Relaxed structures from a DFT study of the Te vacancy at the Te core of the 30° Shockley partial in CdTe (F-43m)

They can include metastable forms and reference structures, such as a clean host or a free molecule. Learned potentials proposed many of the starting structures, and made any amorphous part.

The defect in the dipole's cell (Cd288Te287, charge +3, net moment 1 μB), relaxed in r2SCAN:
575
Lattice="24.8616 -22.7179 1.0841 23.4425 22.7179 -1.3517 0 0 18.5481" pbc="T T T"
Te 14.406 10.833 -0.664
Cd 33.171 11.821 -0.677
Te 30.511 10.861 -0.563
Cd 17.093 11.773 -0.553
Te 17.12 14.629 -0.553
Te 19.804 7.052 -0.488
Te 27.882 7.069 -0.461
Cd 22.49 7.994 -0.451
Cd 30.541 8.031 -0.539
Te 22.471 10.836 -0.49
Cd 25.149 11.786 -0.494
Te 25.163 14.629 -0.467
Cd 19.811 15.56 -0.477
Cd 27.834 15.584 -0.518
Cd 27.958 4.238 -0.365
Te 19.874 18.41 -0.394
Te 27.886 18.428 -0.414
Cd 22.563 19.371 -0.376
Cd 25.506 0.455 -0.158
Cd 33.474 0.505 -0.146
Cd 31.097 -3.356 0.096
Te 36.619 -4.206 0.195
Cd 36.596 -7.087 0.32
Cd 15.067 -3.353 0.271
Cd 12.424 -7.248 0.516
Te 12.426 -4.411 0.541
Cd 39.329 -3.377 0.602
Te 9.721 -8.068 0.731
Cd 7.11 -3.352 0.832
Te 47.591 -0.502 0.843
Te 39.601 -0.501 0.906
Cd 44.941 0.474 0.907
Te 7.385 -0.509 1.095
Cd 4.688 0.471 1.104
Cd 39.959 4.369 1.316
Te 4.927 3.301 1.353
Cd 7.631 4.231 1.424
Te 39.934 7.173 1.395
Te 7.682 7.068 1.485
Cd 37.233 0.751 1.559
Te 37.258 3.507 1.631
Cd 10.391 7.955 1.612
Cd 34.537 8.096 1.617
Te 34.532 10.912 1.629
Cd 13.066 11.8 1.644
Te 13.113 3.18 1.69
Te 15.762 7.053 1.747
Cd 15.803 4.219 1.835
Te 31.897 7.096 1.777
Cd 18.456 7.989 1.829
Te 18.44 10.836 1.774
Te 26.488 10.838 1.823
Cd 21.125 11.775 1.827
Cd 29.159 11.777 1.764
Te 21.144 14.621 1.843
Te 29.138 14.614 1.8
Te 21.249 3.287 1.931
Cd 31.934 4.274 1.863
Te 23.85 7.058 1.871
Cd 26.523 8.002 1.855
Cd 23.824 15.571 1.853
Te 23.876 18.415 1.939
Cd 26.544 19.393 1.907
Te 29.305 3.278 1.96
Cd 23.931 4.223 1.964
Te 18.761 -0.492 2.112
Cd 21.447 0.46 2.12
Cd 14.055 0.564 2.105
Te 26.852 -0.504 2.17
Te 34.863 -0.505 2.184
Cd 29.508 0.453 2.16
Cd 24.414 -18.445 2.441
Te 24.375 -4.264 2.35
Te 32.492 -4.272 2.429
Cd 19.046 -3.312 2.38
Cd 27.052 -3.337 2.353
Te 21.731 -19.418 2.508
Te 24.479 -15.611 2.521
Cd 27.161 -14.661 2.503
Te 27.182 -11.822 2.515
Cd 21.828 -10.867 2.549
Cd 29.868 -10.895 2.547
Te 21.785 -8.034 2.511
Te 29.853 -8.049 2.485
Cd 24.463 -7.101 2.462
Cd 32.538 -7.131 2.546
Te 16.402 -4.325 2.539
Cd 35.181 -3.372 2.477
Cd 19.179 -14.623 2.609
Te 35.257 -11.9 2.641
Te 19.147 -11.8 2.643
Cd 16.431 -7.164 2.628
Te 37.943 -8.052 2.652
Cd 13.781 -10.928 2.813
Te 13.767 -8.105 2.844
Cd 40.639 -7.149 2.847
Te 40.695 -4.284 2.919
Cd 11.088 -4.094 2.937
Cd 43.408 -3.362 3.011
Cd 8.353 -7.173 3.066
Te 8.344 -4.316 3.182
Te 43.604 -0.514 3.221
Cd 40.988 0.513 3.233
Te 3.257 -0.484 3.368
Cd 0.599 0.487 3.433
Cd 8.115 0.601 3.576
Te 41.195 3.317 3.619
Te 9.026 3.241 3.739
Cd 38.595 8.101 3.729
Te 35.908 7.203 3.928
Cd 11.807 4.109 4.036
Cd 35.861 4.404 3.964
Te 11.72 6.97 3.953
Te 14.403 10.838 3.977
Cd 33.174 11.823 3.957
Cd 14.394 7.981 4.06
Cd 30.541 8.03 4.1
Te 22.473 10.839 4.147
Te 30.514 10.86 4.077
Cd 17.091 11.776 4.087
Cd 25.149 11.78 4.145
Te 17.119 14.632 4.085
Cd 27.814 15.566 4.131
Te 17.213 3.281 4.165
Te 33.288 3.313 4.188
Cd 19.901 4.228 4.244
Te 19.822 7.066 4.155
Te 27.882 7.068 4.174
Cd 22.505 8 4.188
Te 25.145 14.619 4.171
Cd 19.811 15.563 4.162
Te 19.873 18.413 4.245
Te 27.837 18.403 4.212
Te 25.294 3.283 4.291
Cd 27.954 4.237 4.27
Cd 22.561 19.378 4.268
Te 22.811 -0.487 4.449
Te 14.805 -0.528 4.543
Te 30.865 -0.516 4.492
Cd 17.475 0.456 4.46
Cd 25.483 0.454 4.465
Cd 33.479 0.508 4.491
Cd 28.421 -18.444 4.744
Te 20.354 -4.257 4.715
Te 28.419 -4.272 4.683
Cd 31.099 -3.353 4.731
Cd 23.026 -3.316 4.661
Te 25.731 -19.406 4.756
Cd 20.436 -18.436 4.833
Te 28.501 -15.609 4.818
Cd 23.157 -14.653 4.844
Cd 25.839 -10.88 4.832
Te 25.81 -8.041 4.784
Cd 20.44 -7.093 4.827
Cd 28.491 -7.115 4.795
Te 36.619 -4.208 4.831
Cd 15.051 -3.365 4.811
Te 20.477 -15.607 4.92
Cd 31.195 -14.687 4.88
Te 23.159 -11.819 4.865
Te 31.223 -11.84 4.867
Cd 33.916 -10.917 4.944
Te 33.917 -8.055 4.871
Cd 17.808 -10.874 4.974
Te 17.77 -8.044 4.957
Cd 36.596 -7.089 4.953
Te 15.127 -11.798 5.138
Cd 12.449 -7.228 5.2
Cd 39.329 -3.38 5.24
Te 12.456 -4.397 5.292
Te 9.74 -8.068 5.356
Te 39.602 -0.504 5.548
Te 47.603 -0.495 5.498
Cd 7.047 -3.334 5.553
Cd 44.949 0.469 5.551
Te 7.026 -0.514 5.838
Cd 4.415 0.519 5.752
Te 4.894 3.323 5.977
Cd 39.96 4.37 5.954
Te 39.938 7.174 6.033
Cd 7.629 4.209 6.052
Te 7.675 7.058 6.11
Cd 37.235 0.753 6.2
Te 37.259 3.509 6.27
Cd 10.375 7.975 6.254
Cd 34.54 8.111 6.256
Te 34.535 10.928 6.269
Cd 13.065 11.813 6.282
Te 13.193 3.259 6.383
Te 15.785 7.077 6.387
Te 31.902 7.104 6.416
Te 18.45 10.856 6.412
Cd 29.167 11.796 6.402
Te 29.161 14.63 6.433
Te 10.835 -0.633 6.491
Cd 15.875 4.237 6.481
Cd 31.936 4.281 6.499
Te 23.866 7.071 6.511
Cd 18.473 8.013 6.466
Cd 26.537 8.013 6.494
Te 26.5 10.848 6.461
Cd 21.137 11.786 6.465
Te 21.148 14.63 6.482
Cd 23.828 15.577 6.497
Te 21.275 3.3 6.576
Te 29.307 3.283 6.596
Cd 23.95 4.237 6.605
Te 23.879 18.419 6.581
Cd 26.552 19.387 6.551
Te 18.826 -0.481 6.78
Te 26.845 -0.498 6.795
Te 34.865 -0.503 6.821
Cd 13.351 0.451 6.839
Cd 21.493 0.473 6.769
Cd 29.502 0.456 6.792
Te 24.375 -4.26 6.985
Cd 19.013 -3.31 7.031
Cd 27.052 -3.33 6.989
Te 21.726 -19.42 7.144
Cd 24.405 -18.442 7.077
Cd 27.162 -14.661 7.138
Te 21.786 -8.029 7.145
Te 29.855 -8.044 7.119
Cd 24.463 -7.098 7.099
Te 32.493 -4.268 7.064
Cd 35.183 -3.37 7.113
Te 24.479 -15.609 7.157
Te 27.184 -11.821 7.15
Cd 21.833 -10.863 7.188
Cd 29.868 -10.89 7.174
Cd 32.541 -7.127 7.175
Te 16.35 -4.263 7.171
Cd 19.183 -14.624 7.25
Te 35.253 -11.882 7.274
Te 19.155 -11.801 7.283
Te 37.944 -8.041 7.289
Cd 16.421 -7.094 7.27
Cd 13.776 -10.882 7.473
Te 13.763 -8.055 7.539
Cd 40.643 -7.142 7.485
Cd 10.994 -3.205 7.519
Te 40.699 -4.279 7.559
Cd 8.386 -7.15 7.685
Cd 43.413 -3.358 7.653
Te 8.396 -4.322 7.799
Te 43.613 -0.511 7.869
Cd 40.996 0.512 7.873
Cd 8.787 0.483 8.015
Te 3.223 -0.49 8.099
Cd 0.577 0.49 8.122
Te 41.198 3.317 8.256
Te 9.017 3.299 8.378
Cd 38.596 8.103 8.364
Cd 11.743 4.188 8.63
Cd 35.861 4.409 8.602
Te 11.731 7.044 8.59
Te 35.909 7.208 8.565
Te 14.413 10.867 8.613
Cd 33.186 11.849 8.598
Cd 14.414 8.012 8.692
Cd 30.55 8.048 8.738
Te 30.526 10.878 8.714
Cd 17.103 11.794 8.726
Te 17.127 14.647 8.724
Te 17.247 3.311 8.82
Te 33.287 3.317 8.825
Te 19.839 7.085 8.791
Te 27.893 7.079 8.814
Cd 22.521 8.018 8.826
Te 22.489 10.858 8.784
Cd 25.166 11.803 8.781
Te 25.176 14.643 8.806
Cd 19.819 15.571 8.804
Cd 27.848 15.603 8.76
Te 25.308 3.291 8.932
Cd 19.93 4.248 8.89
Cd 27.966 4.248 8.909
Te 19.883 18.419 8.887
Te 27.894 18.443 8.851
Cd 22.574 19.378 8.913
Te 14.828 -0.514 9.069
Te 22.842 -0.483 9.095
Te 30.861 -0.514 9.125
Cd 17.478 0.49 9.081
Cd 25.507 0.462 9.108
Cd 33.475 0.51 9.126
Te 20.356 -4.256 9.347
Te 28.418 -4.27 9.318
Cd 23.026 -3.313 9.296
Te 25.723 -19.401 9.391
Cd 28.412 -18.436 9.376
Te 25.813 -8.04 9.42
Cd 28.494 -7.114 9.431
Cd 31.099 -3.352 9.368
Cd 20.44 -18.436 9.473
Te 28.496 -15.601 9.457
Cd 23.165 -14.654 9.485
Cd 31.187 -14.67 9.494
Te 23.165 -11.819 9.502
Te 31.222 -11.825 9.495
Cd 25.846 -10.88 9.471
Te 33.918 -8.035 9.506
Cd 20.443 -7.091 9.464
Te 36.622 -4.2 9.469
Cd 14.985 -3.331 9.486
Te 20.484 -15.607 9.559
Cd 17.811 -10.86 9.604
Cd 33.911 -10.893 9.573
Te 17.771 -8.032 9.58
Cd 36.6 -7.08 9.592
Te 15.135 -11.796 9.771
Cd 12.369 -7.015 9.808
Te 12.306 -4.175 9.833
Cd 39.332 -3.375 9.878
Te 9.733 -8.041 9.998
Cd 7.119 -3.306 10.129
Te 39.603 -0.499 10.186
Te 47.6 -0.498 10.179
Cd 44.948 0.473 10.208
Te 7.343 -0.463 10.274
Cd 4.676 0.504 10.341
Te 4.907 3.331 10.6
Cd 7.603 4.28 10.648
Cd 39.964 4.367 10.591
Te 7.67 7.118 10.736
Te 39.943 7.171 10.664
Cd 37.234 0.754 10.836
Te 37.26 3.51 10.906
Cd 10.363 8.039 10.871
Cd 34.544 8.118 10.892
Te 34.538 10.935 10.906
Cd 13.075 11.826 10.922
Te 13.162 3.27 10.968
Te 15.789 7.093 11.021
Te 18.459 10.866 11.049
Cd 29.177 11.817 11.036
Cd 15.832 4.252 11.094
Cd 31.937 4.286 11.137
Te 31.905 7.11 11.053
Cd 18.479 8.021 11.099
Cd 26.542 8.026 11.131
Te 26.51 10.862 11.098
Cd 21.145 11.797 11.1
Te 21.167 14.643 11.119
Te 29.177 14.654 11.071
Cd 23.849 15.591 11.13
Te 21.289 3.303 11.221
Te 29.309 3.286 11.236
Cd 23.962 4.244 11.244
Te 23.872 7.079 11.15
Te 23.916 18.434 11.219
Cd 26.591 19.412 11.183
Te 18.832 -0.478 11.403
Te 26.854 -0.498 11.44
Cd 13.602 0.465 11.377
Cd 21.495 0.473 11.399
Cd 29.509 0.458 11.432
Te 34.863 -0.501 11.456
Te 24.375 -4.26 11.621
Cd 27.052 -3.331 11.627
Cd 24.415 -18.444 11.721
Cd 24.466 -7.097 11.736
Te 32.493 -4.268 11.701
Cd 35.182 -3.367 11.75
Cd 19 -3.306 11.652
Te 21.732 -19.417 11.784
Te 24.486 -15.61 11.8
Cd 27.17 -14.66 11.785
Te 27.189 -11.82 11.791
Cd 21.836 -10.865 11.824
Cd 29.875 -10.892 11.815
Te 21.79 -8.032 11.78
Te 29.857 -8.045 11.757
Cd 32.542 -7.128 11.818
Te 16.344 -4.271 11.791
Cd 19.186 -14.62 11.884
Te 19.156 -11.798 11.914
Te 35.251 -11.83 11.909
Te 37.949 -8.028 11.928
Cd 16.416 -7.099 11.895
Cd 13.765 -10.836 12.075
Te 13.735 -8.008 12.09
Cd 40.647 -7.135 12.125
Te 40.703 -4.273 12.197
Cd 8.396 -7.099 12.324
Cd 43.417 -3.358 12.292
Cd 11.085 -3.269 12.268
Te 8.432 -4.267 12.428
Te 11.165 -0.456 12.536
Te 43.607 -0.511 12.515
Cd 40.992 0.515 12.514
Cd 8.552 0.578 12.632
Te 3.378 -0.467 12.69
Cd 0.7 0.476 12.741
Te 41.202 3.319 12.894
Te 8.965 3.367 12.979
Cd 38.594 8.108 12.985
Cd 11.708 4.253 13.197
Cd 35.861 4.41 13.236
Te 11.713 7.092 13.201
Te 35.909 7.208 13.2
Cd 33.177 11.845 13.232
Cd 14.411 8.008 13.328
Te 14.417 10.864 13.252
Te 17.244 3.317 13.427
Te 19.835 7.092 13.429
Cd 30.545 8.045 13.374
Te 22.489 10.861 13.422
Te 30.519 10.876 13.351
Cd 17.105 11.792 13.363
Cd 25.167 11.805 13.417
Te 17.132 14.646 13.361
Te 25.181 14.647 13.445
Cd 19.825 15.572 13.438
Cd 27.853 15.605 13.396
Te 33.289 3.316 13.461
Cd 27.962 4.246 13.548
Cd 19.926 4.26 13.519
Te 27.889 7.078 13.452
Cd 22.519 8.022 13.463
Te 19.894 18.421 13.522
Te 27.91 18.447 13.492
Cd 22.586 19.382 13.543
Te 25.304 3.289 13.576
Te 22.835 -0.485 13.736
Cd 17.568 0.516 13.735
Cd 25.502 0.459 13.747
Te 14.941 -0.49 13.762
Te 30.863 -0.515 13.765
Cd 33.476 0.509 13.764
Cd 23.019 -3.316 13.93
Te 25.746 -19.407 14.029
Cd 28.432 -18.448 14.013
Te 20.349 -4.26 13.971
Te 28.42 -4.274 13.955
Cd 31.1 -3.353 14.005
Cd 20.445 -18.436 14.113
Te 28.51 -15.61 14.099
Cd 23.165 -14.655 14.124
Cd 31.199 -14.668 14.148
Te 23.166 -11.82 14.14
Te 31.224 -11.823 14.144
Cd 25.847 -10.882 14.11
Te 25.814 -8.042 14.058
Cd 20.437 -7.093 14.092
Cd 28.495 -7.118 14.07
Te 36.619 -4.2 14.106
Cd 15.034 -3.293 14.116
Te 20.484 -15.607 14.195
Cd 17.807 -10.864 14.236
Cd 33.915 -10.899 14.233
Te 17.764 -8.035 14.206
Te 33.917 -8.038 14.151
Cd 36.597 -7.08 14.231
Te 15.126 -11.79 14.37
Cd 12.412 -7.139 14.449
Te 12.415 -4.313 14.52
Cd 39.329 -3.376 14.515
Te 9.734 -8.046 14.629
Cd 7.132 -3.298 14.756
Te 39.594 -0.5 14.821
Te 47.643 -0.493 14.778
Cd 44.983 0.472 14.83
Te 7.38 -0.463 15.01
Cd 12.501 0.383 14.957
Cd 4.694 0.492 15.039
Cd 39.96 4.372 15.224
Te 4.913 3.322 15.252
Cd 7.606 4.272 15.296
Te 39.935 7.176 15.292
Te 7.679 7.107 15.394
Cd 37.228 0.755 15.472
Te 13.051 3.183 15.478
Te 37.259 3.51 15.541
Cd 10.388 7.989 15.546
Cd 34.537 8.108 15.528
Te 34.532 10.924 15.54
Te 15.748 7.003 15.649
Cd 13.069 11.817 15.559
Cd 15.762 4.134 15.692
Te 31.9 7.101 15.688
Cd 18.429 7.975 15.734
Te 18.44 10.827 15.685
Te 26.503 10.857 15.735
Cd 21.124 11.773 15.738
Cd 29.171 11.812 15.674
Te 29.179 14.651 15.709
Cd 31.936 4.278 15.773
Te 23.863 7.073 15.787
Cd 26.535 8.02 15.768
Te 21.154 14.622 15.756
Cd 23.834 15.576 15.765
Cd 26.579 19.39 15.817
Te 21.267 3.297 15.857
Te 29.307 3.28 15.872
Cd 23.945 4.238 15.883
Te 23.904 18.421 15.855
Te 18.858 -0.506 16.055
Te 26.849 -0.502 16.079
Te 34.86 -0.504 16.095
Cd 21.52 0.474 16.056
Cd 29.506 0.453 16.069
Te 24.376 -4.264 16.252
Te 32.492 -4.27 16.341
Cd 19.01 -3.343 16.294
Cd 27.053 -3.335 16.262
Te 21.743 -19.417 16.422
Cd 24.428 -18.451 16.357
Te 24.489 -15.616 16.436
Cd 27.173 -14.669 16.421
Te 27.188 -11.828 16.431
Te 21.782 -8.031 16.413
Te 29.855 -8.048 16.398
Cd 24.461 -7.101 16.37
Te 16.35 -4.279 16.446
Cd 35.181 -3.37 16.389
Cd 19.181 -14.624 16.518
Te 19.151 -11.801 16.545
Cd 21.831 -10.864 16.457
Cd 29.872 -10.896 16.461
Cd 16.43 -7.106 16.532
Cd 32.539 -7.129 16.46
Te 35.256 -11.869 16.562
Te 37.946 -8.037 16.565
Cd 13.781 -10.915 16.712
Te 13.774 -8.092 16.732
Cd 40.644 -7.141 16.759
Te 40.7 -4.278 16.831
Cd 11.091 -3.315 16.821
Cd 43.413 -3.358 16.921
Cd 8.407 -7.124 16.963
Te 8.441 -4.281 17.059
Te 43.606 -0.51 17.125
Cd 40.99 0.518 17.14
Te 11.416 -0.567 17.341
Te 3.343 -0.487 17.334
Cd 8.732 0.51 17.339
Cd 0.672 0.478 17.377
Te 41.197 3.322 17.528
Te 8.975 3.309 17.63
Cd 38.597 8.086 17.63
Cd 11.728 4.089 17.797
Te 35.906 7.2 17.835
Cd 35.859 4.402 17.873
Te 11.735 6.961 17.859
Cd 14.403 7.976 17.95
Te 17.16 3.269 18.067
Te 33.286 3.311 18.098
Cd 19.863 4.212 18.15
Te 25.299 3.283 18.208
Te 14.742 -0.609 18.258
Cd 17.447 0.455 18.292
Te 22.838 -0.492 18.389
Te 30.861 -0.518 18.403
Te 20.366 -4.267 18.615
Te 28.417 -4.275 18.593
Cd 23.035 -3.324 18.567
Te 25.75 -19.409 18.674
Cd 28.441 -18.457 18.665
Cd 20.442 -18.436 18.744
Te 28.507 -15.619 18.741
Cd 25.839 -10.881 18.743
Te 25.808 -8.042 18.693
Cd 20.445 -7.102 18.738
Cd 28.49 -7.118 18.707
Te 20.478 -15.606 18.83
Cd 23.159 -14.654 18.754
Cd 31.195 -14.681 18.798
Te 23.158 -11.819 18.775
Te 31.223 -11.835 18.786
Te 17.773 -8.049 18.844
Te 33.917 -8.049 18.788
Cd 17.81 -10.878 18.872
Cd 33.915 -10.91 18.87
Te 15.133 -11.814 19.025
